Computed values

With CHGNet 0.3.0 (machine-learned potential), we obtain for a 2D sheet of SnGe$_2$Sb$_6$Se$_6$Te$_6$ (remark: doubtful: the cell and its end members may not have kept one structure) an energy of mixing from GeSb2Se2Te2 and SnSb2Se2Te2 as such sheets of -7.273 meV/atom.